LaInO3(100) deposited on BaSnO3(110)
functional: r2SCAN+rVV10
remark: this method missed its lab check
valence offset (film less substrate): 0.24 eV
conduction offset (film less substrate): 2.13 eV
measured: the interface of BaSnO3 with LaInO3 (perovskite): conduction band offset 1.6 eV (in size, approximate)